Simulation summary

Crystal	Space group	Case	measured	Functional	Remark	Result
NiCoAs2	Pnnm	-	-	GGA-PBEsol	-	volume 13.7 A^3/atom
PbCdSeTe	R3m	(11-20) surface, 8.7 Å film	-	WC	-	conduction band minimum below the vacuum level 3.55 eV
ordered Hf1.75Ti0.25CN	Pmm2	-	-	r2SCAN+rVV10	-	D(E) averaged from about 0.4 eV below to about 0.4 eV above E_F 0.180 states/eV per atom
ordered Cd0.5Hg0.5S0.5Se0.5 (11-20)	R3m	6.4 Å film	-	HSE	-	calculated VBM–CBM gap 2.06 eV
NbAl5	C2/c	-	-	GGA-PBEsol	-	D(E) averaged from about 0.4 eV below to about 0.4 eV above E_F 0.292 states/eV per atom
ZnHgCdSe3 (11-20)	P3m1	6.3 Å film	-	GGA-PBEsol	-	average nearest-neighbor distance 2.504 Å; film thickness measured between the outermost atomic centers 4.772 Å; separation of the closest pair of atoms 2.381 Å
ordered In0.8Ga0.2P	Imm2	-	-	GGA-PBEsol	without LO-TO splitting	highest-frequency Γ mode without LO–TO splitting 350 cm-1
β-MoB	Cmcm	(001) surface, 4.6 Å film	-	GGA-PBE	-	D(E) averaged from about 0.2 eV below to about 0.2 eV above E_F 0.808 states/eV per atom
Al2PtTa (010)	Pmc2_1	5.7 Å film	-	GGA-PBEsol	-	D(E) averaged from about 0.2 eV below to about 0.2 eV above E_F 1.077 states/eV per atom
ZrP2	Pnma	neutral Zr antisite on the P site (Zr_P) (6-fold site), 24-atom cell	-	GGA-PBEsol	-	D(E) averaged from about 0.4 eV below to about 0.4 eV above E_F 0.329 states/eV per atom
Fe3Ge2 (11-20)	P-6m2	3.9 Å film	-	DFT-LDA	-	electron work function 4.57 eV
Ag2BaS2 (11-20)	P-3m1	8.6 Å film	-	PBE0@PBE	-	conduction band minimum below the vacuum level 2.28 eV
ordered CdSe0.5Te0.5	R3m	neutral missing Te atom (V_Te), 28-atom cell, from the pure elements	-	PET-OMat-S (machine-learned potential)	-	defect formation energy 2.12 eV
ordered Sn1.5Si3.5C	Cm	-	-	PBEsol+D3(BJ)	doubtful: it includes the strain energy of another functional's geometry	ΔE_f 0.28 eV/atom
MoSi3C4 (11-20)	P3m1	7.8 Å film	-	MACE-MPA-0 (machine-learned potential)	-	E_surf 2.38 J/m²
3R-MoS2	-	2D sheet, 5 layers	MoS2 (P63/mmc): electron affinity 4 eV	r2SCAN+rVV10	doubtful	conduction band minimum below the vacuum level 4.62 eV
yellow TlI	-	2D sheet, 1 layer	TlI (Cmcm): electron affinity 3 eV (p-type)	HSE06@PBE	-	conduction band minimum below the vacuum level 2.28 eV
Sb2Te3	-	As-for-Te substitution (As_Te) (6-fold site) in a sheet, under -2% of biaxial strain in its plane, 16.7% As	-	GGA-PBE	-	distance between the outermost atomic planes 7.380 Å; average bond length at the dopant site (6 nearest neighbors) 2.995 Å; ΔA_atom/A_atom 0.000 %
AgAu2Zr5Hf (100)	Fmm2	6.9 Å film	-	r²SCAN	-	D(E) averaged from about 0.2 eV below to about 0.2 eV above E_F 1.329 states/eV per atom
ordered Cd0.5Zn0.5S	P3m1	-	-	PBE0@PBE	-	calculated smallest direct gap 3.201 eV
Zr (001)	Fm-3m	4.5 Å film	Zr (P63/mmc): work function 4.21 eV (polycrystal, thermionic)	MS2	-	electron work function 4.02 eV
HfTi	C2	-	-	GGA-PBEsol	-	volume 19.1 A^3/atom
NbKSe2	P6_3/mmc	Br-for-Se substitution (Br_Se), under -2% of biaxial strain in the (0001) plane, 1 in 16	-	GGA-PBE	-	substitution energy 1.45 eV
In3NAs2	P3m1	neutral interstitial As (As_i), 24-atom cell, from the pure elements	-	GGA-PBEsol	-	defect formation energy 0.89 eV